OH-terminated amorphous SiO₂ (4.1 OH nm⁻²), C atom (in C9H24HfN3; bonded to 3 H and N; one of 3 alike) of the adsorbed product of the step O-H* + Hf(NEtMe)4 → O-Hf(NEtMe)3* + HNEtMe, coverage 0.69 per nm² by r²SCAN ΔSCF on r²SCAN+rVV10 geometries (remark: not checked against measurements; one small patch, and a learned potential made the glass; the surface is metastable, as it has a lower form; the product may have lower forms) -> core-level shift of C 1s, referenced to C bonded to 3 H and N in isolated Hf(NEtMe)4, mean of 4 such atoms 0.33 eV, ΔEIS(C 1s) relative to C bonded to 3 H and N in gaseous Hf(NEtMe)4, averaged over 4 such atoms 0.70 eV, relaxation part of the C 1s core-level binding-energy shift relative to C with 3 H and N neighbors in isolated gas-phase tetrakis(ethylmethylamino)hafnium, averaged over 4 such atoms -0.37 eV